Simulation summary

F_O in amorphous Ga-Zn oxide (Ga:Zn = 1:2), mean over 3 sites with 2 Ga + 1 Zn around the replaced O by DFT-HSE06 (remark: a learned potential made the glass; not checked against measurements; some of its traps are shallow in r2SCAN, and may ionise in a larger cell) => transition level ε(+1/-1) measured down from the CBM -0.45 eV